Within r2SCAN+rVV10, 180° domain wall on (010) in ferroelectric orthorhombic Pca2_1 HfO$_2$ with N substituted for O at the wall (opposite tetragonal distortion in the two domains, polar layers in registry, Pbca at the wall, q = -1, defect at (0.25, 0.75, 0.25) in the paraelectric parent cell, 3-fold O site, areal defect density 1/(53 Å²)) (remark: not checked against measurements; uncorrected for its images' field, which can attract the wall) is found to have a binding energy to the wall (positive if they attract) of 0.049 eV and a size of its energy difference between the two domains of 0.000 eV.
Within r2SCAN+rVV10, the reaction Cu* + Cl* + CH3OH(g) → Cu(OCH3)* + HCl(g) at a top Cu atom (originally bonded to 4 Cl) on CuCl$_2$(001) slab (surface unit cell of 1.67 nm²) (remark: not checked against measurements; a lower magnetic state may exist) is found to have a reaction energy of the ligand's uptake of 0.27 eV.
Within PBEsol, Cu substituting for Co at the coincidence interface of Si-terminated CoSi2(111) with N-terminated WC-type TaN(0001) (0.86 nm² of interface per solute atom, surface cell ratio 7:12, relative rotation 10.9°, residual TaN strain -2.2% / -2.2%) (remark: the same calculation in r2SCAN missed its lab check; an idealized interface, with no sites tried inside the TaN; a lower structure may exist; the clean interface may be only metastable; the conductor would break within itself first; the fracture surfaces are metastable) is found to have a Rice-Wang change in the work of separation per solute atom (negative if embrittling) (solute on the TaN fracture surface) of 1.15 eV.
Within RPBE ΔSCF on r2SCAN+rVV10 geometries, a surface W atom (bonded to 10 W, and to 3 C of the adsorbate; 0.1 Å above the adsorbate-free surface's top heavy atom) beside reacted PhSH (split into C6H5S (on W) and H (on W)) on pristine W(110) (coverage 0.88 × 10¹⁴ cm⁻²) (remark: its lab check passed, but had no case like this; other products may be lower) is found to have a core-level W 4f7/2 binding energy (from the Fermi level, calibrated to one measured line) of 31.27 eV and a core-level W 4f7/2 binding-energy shift (relative to the substrate's own line) of -0.12 eV.
Within RPA+rSE@PBEsol//r2SCAN+rVV10, MoO$_2$Cl$_2$ on OH/H-terminated Si(100)-(2×1), one of each per dimer, with the OH groups all on one side of the dimer row (molecularly adsorbed at 0.85 per nm²) (remark: not checked against measurements; at best metastable, as a reacted form is lower in r2SCAN+rVV10) is found to have an adsorption energy (negative if bound) of -1.11 eV.
the aqueous cleavage of the Si-C bond of Si(OH)3-CH2Cl (a cluster model of a low-k film, as made or after a plasma) by OH⁻ (extra explicit waters: 3, etchant: 1 M, mechanism: associative) was studied in ωB97M-V/SMD//B3LYP-D4 (remark: this method missed its lab check), where its Gibbs energy of the reactant complex relative to the separated reactants (25 °C) equals -13.0 kJ/mol, its Gibbs energy of the first transition state relative to the separated reactants (Si-O forms and H transfer, 25 °C) equals 41.9 kJ/mol, its Gibbs energy of the intermediate relative to the separated reactants (adduct, 25 °C) equals 11.5 kJ/mol, its Gibbs energy of the second transition state relative to the separated reactants (Si-C breaks and H transfer, 25 °C) equals 79.2 kJ/mol and its Gibbs energy of the product complex relative to the separated reactants (25 °C) equals -109.4 kJ/mol.
Within HSE06 on r2SCAN geometries, C on As's site at the As core of the perfect 60° dislocation in GaAs (space group F-43m) (Burgers vector 1/2⟨110⟩, line along ⟨110⟩, glide plane (111), core structure: glide set, with a 5/7 ring and a single period, one defect per 16.0 Å of line) (remark: not checked against measurements) is found to have a most stable charge state (at the core, Fermi level at mid-gap) of -1 e and a most stable charge state (in the bulk, Fermi level at mid-gap) of -1 e.
Within r2SCAN+rVV10, Co(CO)$_3$(NO) on the (101) face of low-cristobalite SiO$_2$ bearing 4.9 single silanol groups per nm² (molecularly adsorbed at 0.61 per nm²) is found to have a shortest hydrogen bond (O-H···O, from the surface's H to the acceptor) of 2.06 Å and a largest change in Co-C bond length on adsorption of -0.010 Å.
SiH$_4$ on unpassivated NiO(100) (molecularly adsorbed at 0.73 per nm²) was studied in RPBE-D3//r2SCAN+rVV10 (remark: not checked against measurements; no Hubbard U), where its adsorption energy (negative if bound) equals -0.66 eV.
Within G₀W₀@r2SCAN + r2SCAN relaxation energies, a Ni substitutional ($\mathrm{Ni_{C}}$) in cubic diamond (C) (remark: less sure for a partly filled d or f shell; an unsure finite-size correction; the host's gap may be too narrow; not converged with the cell's size; not checked against measurements) is found to have a transition level above valence band (+2/+1) of 0.59 eV.
Within r2SCAN+rVV10, a ferroelectric Pca2_1 HfO$_2$(001) film sandwiched between W(110) electrodes under short-circuit conditions (4 cation planes thick, bcc W strained to fit the film, abrupt single-domain model, polarization counted from cubic fluorite, at the interface that the polarization points away from) (remark: not checked against measurements) is found to have an areal density of contacts from the film's O to the electrode's W of 19.1 per nm², a shortest length of contacts from the film's O to the electrode's W of 2.05 Å, a mean length of contacts from the film's O to the electrode's W of 2.18 Å, an areal density of contacts from the film's Hf to the electrode's W of 28.0 per nm², a shortest length of contacts from the film's Hf to the electrode's W of 2.94 Å and a mean length of contacts from the film's Hf to the electrode's W of 3.45 Å.
Within r²SCAN, magnesium- and hafnium-codoped wurtzite Al$_{0.67}$Sc$_{0.33}$N, with 8.33% and 8.33% of cation sites occupied, respectively (fully relaxed, single Al$_{24}$Sc$_{16}$Hf$_4$Mg$_4$N$_{48}$ SQS, single domain) (remark: the same calculation in r2SCAN+rVV10 missed its lab check) is found to have a piezoelectric constant d33 of 55.2 pm/V, a piezoelectric constant d31 of -18.8 pm/V, a piezoelectric constant d15 of -1.7 pm/V and a piezoelectric constant d33,f of a clamped film (along c) of 21.55 pm/V.
an antiparallel bilayer of HfS2 sliding from AbC AcB to AbC BaC stacking (at -4% biaxial strain, sites lettered from the bottom, anions in capitals) was studied in r2SCAN+rVV10 (remark: this method missed its lab check), where its width of a shear domain wall (Frenkel-Kontorova model) equals 5.10 nm.
Within LDA, monoclinic P21/c Hf$_{0.5}$Zr$_{0.5}$O$_2$ with 3.12% cation-site Co doping and 1.56% of O sites vacant for charge compensation (stress-free, Zr$_{16}$Hf$_{15}$CoO$_{63}$ SQS supercell, one configuration) (remark: not checked against measurements; the gap is narrow, which makes responses unsure) is found to have a mean optical permittivity of 5.19.
Within CCSD(T)//ωB97X-D3(BJ), dissociative electron capture by gaseous RuH$_2$(CO)$_2$ to give RuH(CO)$_2$ + H⁻ (remark: not checked against measurements) is found to have a thermochemical threshold energy at 0 K of 2.30 eV.
a t-ZrO$_2$ (101) slab in vacuum (P42/nmc, 5 cation layers) (indexed with a = 3.6 Å, b = 3.6 Å, c = 5.2 Å, coverage of 5 H$_2$O per 45 Å² on each surface) was studied in r2SCAN+rVV10 (remark: not checked against measurements), where its energy relative to the bulk monoclinic (P21/c) phase and free H2O at 0 K equals -98.4 meV per cation and its energy of the crystal that it was cut from relative to the bulk monoclinic (P21/c) phase equals 60.9 meV per cation.
Within HSE06, Zn-on-Al substitutional defect near the amorphous Al$_2$O$_3$/amorphous InGaZn$_4$O$_7$ heterointerface (within a-Al$_2$O$_3$, 0.9 Å beyond interface 1, first shell of 4 O) (remark: one site in one model; this method missed its lab check) is found to have an isotropic O-17 hyperfine coupling of the atom with the most spin (charge state 0) of -57.4 MHz.
the gas-phase dissociation SiCl2I2 → SiCl2I + I was studied in r2SCAN-D4//ωB97X-D3(BJ) (remark: not checked against measurements), where its bond dissociation energy at 0 K equals 2.85 eV.
Within HSE06 (relaxed in HSE06), an O vacancy holding two H in amorphous In-Zn oxide (In:Zn = 1:3) (mean over sites) (remark: a learned potential made the glass; not checked against measurements; in r2SCAN it would probably ionise first at some sites; a larger cell would probably lower r2SCAN's barrier at most sites) is found to have a lowest single-hop barrier (charge 0, from two H on metals to H2) of 1.29 eV.
Within LAK on r2SCAN geometries, an O atom (bonded to 4 In; 3.18 Å from the defect) at interstitial H (charge +1; as a hydroxyl; nearest metals In at 2.6 Å, Zn at 2.6 Å, In at 2.7 Å, In at 2.9 Å and In at 3.0 Å) in amorphous In-Zn-O with In:Zn = 1:1 (remark: such values missed their lab check; a learned potential made the glass; includes a lasting rearrangement of the glass) is found to have a quadrupole coupling C_Q of ¹⁷O of 0.80 MHz.
An N atom (in C6H18HfN3; bonded to 2 C and Hf, and to La of the surface) of the adsorbed product of the step Hf(NMe2)4 → Hf(NMe2)3* + NMe2* on bare hexagonal La2O3(0001) (coverage 0.83 per nm²) was studied in r2SCAN ΔSCF on r2SCAN+rVV10 geometries (remark: not checked against measurements; the product may have lower forms), where its initial-state part of the N 1s shift (relative to N bonded to 2 C and Hf in gaseous Hf(NMe2)4) equals 0.10 eV.
the gas-phase reaction Mo(CO)5(thf) → Mo(CO)4(thf) + CO (thf: tetrahydrofuran) was studied in ωB97M(2)//PBE0-D3(BJ) (remark: this method missed its lab check), where its bond dissociation enthalpy at 298 K equals 142.0 kJ/mol.
Mg on Al's site in Ni2Al3 (space group P-3m1) (the 2d Al site) was studied in PBEsol (remark: not checked against measurements), where its formation energy relative to that of Mg's most stable site (extreme Ni-rich limit, where a native defect costs no energy) equals 0.00 eV, its formation energy relative to that of Mg's most stable site (extreme Al-rich limit, where a native defect costs no energy) equals 0.40 eV and its formation energy relative to that of Mg's most stable site (chemical potentials midway between their two extremes) equals 0.09 eV.
Within BEEF-vdW on rescaled rev-vdW-DF2 geometries, Sn-doped Mo(100) (one substitutional Sn in the topmost layer) (remark: the same calculation in rev-vdW-DF2 missed its lab check on pure metals) is found to have a substitution energy (Sn taken from solid α-Sn, Mo returned to solid Mo) of -1.88 eV and a segregation energy (from the like site 4.6 Å deep, negative if this site is favored) of -2.96 eV.